First-principles data

[PET-OMAD-S (machine-learned potential)] kesterite ZnCu2SiSe4, In substituting for Zn, 1 in 4: ΔE_sub = 0.90 eV
[DFT (LDA)] InAlSc2N4 (space group Pmm2, orthorhombic), O substituting for N (site 2 of 4), 1 in 16 (remark: doubtful: the cells may differ in a second way, such as a distortion that only some of them made, so their differences needn't come from the stated change): ΔE_sub = -2.69 eV
[DFT (r2SCAN)] calcite-type SrCO3 (space group R-3c), Mg substituting for Sr, 1 in 8: ΔE_sub = 1.59 eV
[DFT (r2SCAN)] NiTeSe (space group P3m1, trigonal), S substituting for Te, 1 in 9 (remark: doubtful: it includes the strain energy of another functional's geometry): ΔE_sub = -0.12 eV
[WC] In4NP2Sb (space group P-4m2, tetragonal), As substituting for P, 1 in 8 (remark: doubtful: it includes the strain energy of another functional's geometry): ΔE_sub = 0.03 eV
[vdW-DF-cx] C15 Laves phase Pd2Ba (space group Fd-3m, cubic), Cu substituting for Pd, 1 in 16 (remark: doubtful: it includes the strain energy of another functional's geometry): ΔE_sub = 1.05 eV
[SevenNet-0 (machine-learned potential)] Al4Li9 (space group P-1, triclinic), Ge substituting for Al (site 1 of 2), 1 in 8: ΔE_sub = -0.57 eV
[DFT (r2SCAN)] Hf2CN (space group R-3m, rhombohedral), O substituting for N, 1 in 7: ΔE_sub = -1.46 eV